Computed values

Within transition-state theory on r2SCAN+rVV10, the reaction O-Ga(NMe2)2* + H → O-Ga(NMe2)* + HNMe2 (ligand's removal by a hydrogen atom; following O-H* + Ga(NMe2)3 → O-Ga(NMe2)2* + HNMe2; the grafted Ga is bonded to one O and one OH of the surface) on α-cristobalite SiO$_{2}$(101) terminated by 4.9 non-geminal single silanol groups per nm² (in-plane supercell area 1.63 nm²) (remark: not checked against measurements; the saddle may be that of another motion) is found to have a log10 of the rate of crossing the barrier in s⁻¹ (from the gas at 1 Torr, per free site, 100 °C) of 5.0, a log10 of the rate of crossing the barrier in s⁻¹ (from the gas at 1 Torr, per free site, 200 °C) of 5.1, a log10 of the rate of crossing the barrier in s⁻¹ (from the gas at 1 Torr, per free site, 300 °C) of 5.1 and a log10 of the rate of crossing the barrier in s⁻¹ (from the gas at 1 Torr, per free site, 400 °C) of 5.2.